Computed values

Calculations on Sr2SbTaO6 (C2/m) (at 6 GPa) with GGA-PBEsol yield a relative enthalpy ΔH vs. the R-3 polymorph of -2.910 meV per atom.